At the r2SCAN level, HgOs2F11 [C2/m] shows a number of electrons in occupied 5d states per Hg atom of 10, a centroid of the occupied Hg 5d PDOS (E$_{VBM}$ = 0) of -4.89 eV, a number of electrons in occupied 5d states per Os atom of 5.0, a centroid of the occupied Os 5d PDOS (E$_{VBM}$ = 0) of -5.06 eV, a number of electrons in occupied 2p states per F atom of 5.5 and a centroid of the occupied F 2p PDOS (E$_{VBM}$ = 0) of -4.88 eV.

At the r²SCAN+U level, Pd$_{4}$Ni$_{3}$SrO$_{12}$ [#204] shows a number of electrons in occupied 3d states per Ni atom of 8.1, an occupied Ni 3d band center relative to the Fermi level of -3.72 eV, a number of electrons in occupied 4d states per Pd atom of 7.9, an occupied Pd 4d band center relative to the Fermi level of -4.28 eV, a number of electrons in occupied 2p states per O atom of 5.0 and an occupied O 2p band center relative to the Fermi level of -3.63 eV.

At the r2SCAN level, Cu$_{3}$PtSr$_{2}$Ge$_{4}$ [#115] shows a number of electrons in occupied 5d states per Pt atom of 9.1, an occupied Pt 5d band center relative to the Fermi level of -3.69 eV, a number of electrons in occupied 3d states per Cu atom of 9.7, an occupied Cu 3d band center relative to the Fermi level of -3.36 eV, a number of electrons in occupied 4s states per Ge atom of 1.6 and an occupied Ge 4s band center relative to the Fermi level of -8.61 eV.

According to r²SCAN+U, MnRb$_{3}$F$_{7}$ [#127] has a number of electrons in occupied 4p states per Rb atom of 6.0, a centroid of the occupied Rb 4p PDOS (E$_{VBM}$ = 0) of -7.89 eV, a number of electrons in occupied 3d states per Mn atom of 4.6, a centroid of the occupied Mn 3d PDOS (E$_{VBM}$ = 0) of -4.54 eV, a number of electrons in occupied 2p states per F atom of 5.7 and a centroid of the occupied F 2p PDOS (E$_{VBM}$ = 0) of -2.73 eV.